Calculated properties

Q: What does detailed balance with unit sticking on optB88-vdW//rev-vdW-DF2 give for SiF4 adsorbed on Si-terminated hexagonal MoSi2(10-11) (remark: the same calculation in rev-vdW-DF2 missed its lab check on binding energies)?
A: The log₁₀ of the desorption rate coefficient in s⁻¹ at 200 °C is 12.2, the log₁₀ of the desorption rate coefficient in s⁻¹ at 300 °C is 12.5 and the log₁₀ of the desorption rate coefficient in s⁻¹ at 400 °C is 12.7.

Task: estimate the ωB97M-V/SMD//B3LYP-D4 result for the second transition state (TS2) for breaking the Si-N bond of the Si3N4 model cluster Si(NH$_2$)F$_2$-NH$_2$ with OH⁻(aq) (3 further explicit waters, etchant at 1 mol/L, associative path; at this point: H transfer).
Answer: Wiberg index of the scissile Si–N bond to the leaving group 0.57, q$_{IAO}$(central Si) 1.89 e and partial charge on the leaving nitrogen from intrinsic atomic orbital analysis -0.86 e

Task: estimate the r2SCAN result for a Ga atom (bonded to 4 O at 1.80 to 1.89 Å) in InGaZnO$_4$ quenched into the amorphous state at 270 K ps⁻¹ (pristine structure from quench run 4) (remark: such values missed their lab check; a learned potential made the glass; the sign means little, as η is near 1).
Answer: ⁷¹Ga QCC (C_Q) 12.3 MHz and EFG tensor asymmetry 0.98

Q: What does G0W0@r²SCAN + r²SCAN relaxation energies give for Re on C's site in 4H-SiC in P63mc (on the 2a site with 4 Si neighbours at a mean 1.89 Å) (remark: spin-orbit coupling matters here, and is left out; less sure for a partly filled d or f shell; an unsure finite-size correction; a charge may not be stable; the host's gap may be too narrow; not converged with the cell's size; not checked against measurements)?
A: The triple donor level (3+/2+) above E$_v$ is 0.67 eV.